DFT results

With r2SCAN meta-GGA, we obtain for Si22BAsO48 (C2) a formation energy per atom of -2.90 eV per atom.

With r2SCAN meta-GGA, we obtain for HfTi2CN2 (C2/m) a calculated density of 8.27 g/cc, a formation energy ΔEcp relative to the most competing phases of 40 meV per atom, a cohesive energy of 7.14 eV per atom and a DOS at EF of 0.34 per eV per atom.

With r2SCAN meta-GGA, we obtain for IrCoGe2 (P21/m) a magnetization M of 0.00 μ_B/atom.

Calculations on HgPd5 (Cm) with DFT-LDA yield a G of 50 GPa and a Young's modulus of 139 GPa.

With r2SCAN meta-GGA, we obtain for Li29Zn2O(CN2)15(NH2) (Cm) a cell volume per atom of 11.8 Å3/atom.

Calculations on AlZn2Ta (P4/mmm) with r2SCAN meta-GGA yield a calculated density of 9.43 g/cc, a formation energy ΔEcp relative to the most competing phases of 43 meV per atom, a cohesive energy of 3.83 eV per atom and a DOS at EF of 0.20 per eV per atom.

With r2SCAN+rVV10, we obtain for AlZn2LiO4 (Pmn21) a calculated band gap of 3.14 eV.

Calculations on AlTa2N3 (P63/mmc) with r2SCAN meta-GGA yield a cell volume per atom of 9.9 Å3/atom.

Calculations on Bi2InNaRb2 (Ibam) with r2SCAN+rVV10 yield a cell volume per atom of 37.8 Å3/atom.

With r2SCAN+rVV10, we obtain for Pd3SrO4 (Pm-3n) a calculated density of 7.91 g/cc, a formation energy ΔEcp relative to the most competing phases of -98 meV per atom and a cohesive energy of 4.68 eV per atom.

Calculations on Li2SiB12C (Ima2) with r2SCAN meta-GGA yield a calculated band gap of 2.35 eV.

Calculations on Sc2Zr9MoN12 (C2/m) with GGA-PBEsol yield a G of 160 GPa and a Young's modulus of 400 GPa.

Calculations on La2PtO4 (I4/mmm) with r2SCAN meta-GGA yield a calculated density of 8.51 g/cc, a formation energy ΔEcp relative to the most competing phases of 79 meV per atom and a cohesive energy of 6.32 eV per atom.

Calculations on Ta9Zn (Cmmm) with r2SCAN meta-GGA yield a cell volume per atom of 17.7 Å3/atom.

With r2SCAN meta-GGA, we obtain for Ta2ReFeAl2 (Cmcm) an rms electron velocity at the Fermi level of 3.12 10⁵ m/s, a plasma frequency ωp along a of 2.56 eV, an intraband plasma frequency for b-axis polarisation of 2.80 eV and an ωp,c of 3.74 eV.

Calculations on YTl2Sb4O12Cl (Cm) with r2SCAN+rVV10 yield a K0 of 147 GPa.